Calculated properties

* Si(100)-(2×1), with one H on each dimer atom, carrying the product of MoO2Br2 → MoOBr2(H)* + O* (with what it took from the surface in brackets), reaction MoHOBr2* + H2 → MoH2OBr* + HBr, 1.18 nm² cell: HSE06-D3(BJ)//r2SCAN+rVV10 (remark: not checked against measurements) activation barrier (from the adsorbed state) 0.78 eV, transition-state energy (relative to the separated reactants) 0.69 eV, reaction energy (from the separated reactants to the adsorbed products) 0.21 eV, reaction energy (from the separated reactants to the separated products) 0.51 eV, desorption energy of the gaseous product 0.30 eV
* H-terminated Si₀.₅Ge₀.₅(001)-(2×1) at the in-plane lattice parameter of Si (−2.0% strain), reaction SiCl2(g) + H* → SiHCl2* (insertion in a surface bond) at a surface Si atom, 2.36 nm² cell: rev-vdW-DF2//r2SCAN+rVV10 (remark: not checked against measurements; one random arrangement of the alloy) activation barrier (from the adsorbed state) 0.67 eV, transition-state energy (relative to the separated reactants) 0.11 eV, reverse barrier 1.84 eV, overall barrier (largest rise from any state to a later one) 0.67 eV
* hydroxylated α-Al2O3(0001), with 15.3 bridging OH per nm², reaction OH* + aniline → NHPh* + H2O (surface group's replacement), 1.37 nm² cell: rev-vdW-DF2//r2SCAN+rVV10 (remark: not checked against measurements; a higher saddle may lie on the way; a lower path may exist; the product isn't quite the equation's) activation barrier (from the adsorbed state) 2.62 eV, transition-state energy (relative to the separated reactants) 1.99 eV, reverse barrier (from the adsorbed products) 0.73 eV, overall barrier (largest rise from any state to a later one, desorption included) 3.07 eV
* α-cristobalite SiO2(101) with 4.9 NH2 per nm², reaction N-H* + Si2Cl6 → N-Si(SiCl3)Cl2* + HCl (first ligand exchange; SiCl3 = trichlorosilyl), 1.63 nm² cell: ωB97M-V//r2SCAN+rVV10 with a CCSD(T) cluster correction (remark: r2SCAN+rVV10 missed its lab check on barriers; a higher saddle may lie on the way; the surface is metastable, as it has a lower form) activation barrier (from the adsorbed state) 0.51 eV, transition-state energy (relative to the separated reactants) -0.38 eV, reverse barrier (from the adsorbed products) 0.33 eV, overall barrier (largest rise from any state to a later one, desorption included) 0.51 eV
* β-Si3N4(0001) with 6.0 NH2 and 6.0 NH per nm², etch step (*N)2(*NH)Si(CF3) + HF(g) → (*N)2SiF(CF3) + *NH2 (HF breaking the Si-N back bond (to *NH)), 1.50 nm² cell: RPBE//r2SCAN+rVV10 (remark: r2SCAN+rVV10 missed its lab check on barriers; a higher saddle may lie on the way) activation barrier (from the adsorbed state) 2.03 eV, transition-state energy (relative to the separated reactants) 1.73 eV, reverse barrier (from an intermediate) 0.49 eV